Calculated properties

r2SCAN+rVV10 gives a surface O atom (bonded to Si, and to Mo of the adsorbate; 0.5 Å below the adsorbate-free surface's top heavy atom; one of 2 alike) beside the adsorbed product of the step O-H* + O-MoOCl3* → (O)2MoOCl2* + HCl (earlier: MoOCl4 binds at O-H and loses Cl as HCl) on amorphous SiO2 with 4.1 OH per nm² (coverage 0.69 per nm²) (remark: one small patch, and a learned potential made the glass; the surface is metastable, as it has a lower form; the product may have lower forms) an internuclear distance of the oxygen-silicon bond of 1.63 Å and a substrate–adsorbate bond distance d(O–Mo) of 1.87 Å.